First-principles data

Crystal; Method; Remark; ΔE of reaction with adsorbates at infinite separation [eV]
dissociation of adsorbed CHCCHCHCCH2C into adsorbed CCH2CCHCHCC and H on Ir(100); RPBE//rev-vdW-DF2; not checked against measurements; 0.34